Compound & System & Theory & Remark & Result \\
\hline
initially bare Mo(110), then modified (added S: 4.8 per nm²) & recoil ejection of Mo from the surface, kick along the outward normal to the Mo atom, which has 10 Mo-Mo and 1 Mo-S bonds to the surface and lies 1.83 Å below the highest atom, 0.84 nm² cell at 0 K & RPBE on r2SCAN geometries & the same calculation in r2SCAN missed its lab check on differences between elements' cohesive energies & E$_{removal}$ (neutral Mo to infinite separation, unrelaxed) 6.85 eV \\
surface obtained by adding 1.6 HCl units per nm² to clean Ge(100) with p(2×2) dimer buckling & recoil ejection of Cl from the surface, kick along the outward normal to the Cl atom, which has 1 Cl-Ge bond to the surface and is outermost, 1.28 nm² cell at 0 K & DFT-r2SCAN & this method missed its lab check on differences between elements' cohesive energies & E$_{removal}$ (neutral Cl to infinite separation, unrelaxed) 3.64 eV \\
Ru(0001), with a full layer of H in fcc hollows & recoil ejection of Ru from the surface, kick along the outward normal to the Ru atom, which has 9 Ru-Ru and 3 Ru-H bonds to the surface and lies 1.04 Å below the highest atom, 1.01 nm² cell at 0 K & PBEsol on r2SCAN geometries & the same calculation in r2SCAN missed its lab check on differences between elements' cohesive energies & E$_{removal}$ (neutral Ru to infinite separation, unrelaxed) 9.98 eV \\
bare a-HfO$_{2}$ & recoil ejection of O from the surface, kick along the outward normal to the O atom, which has 3 O-Hf bonds to the surface and lies 1.21 Å below the highest atom, 1.19 nm² cell at 0 K & r2SCAN+rVV10 on r2SCAN geometries & not checked against measurements; a learned potential made the glass & E$_{removal}$ (neutral O to infinite separation, unrelaxed) 9.73 eV \\
H/Si(111) (initially one H atop each surface Si) with 5.2 × 10¹⁴ cm⁻² of the H replaced by I & recoil ejection of SiI from the surface, kick along the outward normal to the group SiI as a whole, which has 3 Si-Si bonds to the surface and whose Si lies 2.45 Å below the highest atom, 1.15 nm² cell at 0 K & HSE06 on r2SCAN geometries & the same calculation in r2SCAN missed its lab check on differences between elements' cohesive energies & frozen-geometry removal energy E$_{rem}$ of neutral SiI 6.08 eV \\
initially bare TiN(100), then modified (N replaced by 2 O: 1.4 per nm²) & recoil ejection of TiO from the surface, kick along the outward normal to the group TiO as a whole with ligands that it shared with its neighbours, which has 4 Ti-N and 4 O-Ti bonds to the surface and whose Ti lies 2.24 Å below the highest atom, 0.71 nm² cell at 0 K & r2SCAN+rVV10 on r2SCAN geometries & not checked against measurements & frozen-geometry removal energy E$_{rem}$ of neutral TiO 13.58 eV \\
initially bare Al(110), then modified (added O: 1.1 per nm²) & recoil ejection of AlO from the surface, kick along the outward normal to the group AlO as a whole with ligands that it shared with its neighbours, which has 6 Al-Al and 2 O-Al bonds to the surface and whose Al lies 0.43 Å below the highest atom, 0.90 nm² cell at 0 K & DFT-r2SCAN & this method missed its lab check on differences between elements' cohesive energies & frozen-geometry removal energy E$_{rem}$ of neutral AlO 5.88 eV \\
bare monoclinic ZrO2(-111) & recoil ejection of Zr from the surface, kick along the outward normal to the Zr atom, which has 6 Zr-O bonds to the surface and lies 0.90 Å below the highest atom, 1.33 nm² cell at 0 K & PBEsol on r2SCAN geometries & not checked against measurements; the free atom's calculated spin isn't the real one's & E$_{removal}$ (neutral Zr to infinite separation, unrelaxed) 24.06 eV \\
ML MoS$_{2}$:F (F in place of S, 2.9 per nm²) & recoil ejection of Mo from the surface, kick along the outward normal to the Mo atom, which has 3 Mo-S and 3 Mo-F bonds to the surface and lies 1.51 Å below the highest atom, 1.40 nm² cell at 0 K & DFT-r2SCAN & not checked against measurements & E$_{removal}$ (neutral Mo to infinite separation, unrelaxed) 9.16 eV \\
GaN(0001), with H on three in four of the top Ga atoms & recoil ejection of H from the surface, kick along the outward normal to the H atom, which has 1 H-Ga bond to the surface and is outermost, 1.05 nm² cell at 0 K & DFT-r2SCAN & not checked against measurements & E$_{removal}$ (neutral H to infinite separation, unrelaxed) 3.52 eV \\
bare bixbyite In2O3(111) & recoil ejection of O from the surface, kick 25° from the outward normal at a random open azimuth to the O atom, which has 3 O-In bonds to the surface and is outermost, 1.78 nm² cell at 0 K & PBEsol on r2SCAN geometries & not checked against measurements; not converged with the k-mesh & E$_{removal}$ (neutral O to infinite separation, unrelaxed) 6.04 eV \\
F-modified α-Al$_{2}$O$_{3}$(0001) (O → 2 F, 2.9 nm⁻², from the bare surface) & recoil ejection of F from the surface, kick along the outward normal to the F atom, which has 2 F-Al bonds to the surface and lies 0.32 Å below the highest atom, 1.37 nm² cell at 0 K & HSE06 on r2SCAN geometries & not checked against measurements & E$_{removal}$ (neutral F to infinite separation, unrelaxed) 7.47 eV \\
GaAs(110), with one OH on each top Ga and one H on each top As & recoil ejection of H from the surface, kick along the outward normal to the H atom, which has 1 H-O bond to the surface and is outermost, 1.35 nm² cell at 0 K & r2SCAN+rVV10 on r2SCAN geometries & not checked against measurements & E$_{removal}$ (neutral H to infinite separation, unrelaxed) 5.12 eV \\
Si$_{0.5}$Ge$_{0.5}$(100)-(2×1) with one H on each dimer atom, then O added at 0.8 per nm² & recoil ejection of SiO from the surface, kick along the outward normal to the group SiO as a whole with ligands that it shared with its neighbours, which has 3 Si-Ge and 1 O-Si bonds to the surface and whose Si lies 2.83 Å below the highest atom, 1.22 nm² cell at 0 K & DFT-r2SCAN & not checked against measurements & frozen-geometry removal energy E$_{rem}$ of neutral SiO 7.38 eV \\
initially bare α-quartz SiO2(0001), closed by siloxane bridges, then modified (added HF: 7.0 per nm²) & recoil ejection of H2O from the surface, kick along the outward normal to the group H2O as a whole, which has no covalent bonds to the surface and whose O lies 0.60 Å below the highest atom, 1.44 nm² cell at 0 K & HSE06 on r2SCAN geometries & not checked against measurements & frozen-geometry removal energy E$_{rem}$ of neutral H$_{2}$O 0.71 eV \\
clean MgO(100) surface & recoil ejection of Mg from the surface, kick 25° from the outward normal at a random open azimuth to the Mg atom, which has 5 Mg-O bonds to the surface and lies 0.04 Å below the highest atom, 1.41 nm² cell at 0 K & DFT-r2SCAN & not checked against measurements & E$_{removal}$ (neutral Mg to infinite separation, unrelaxed) 11.17 eV \\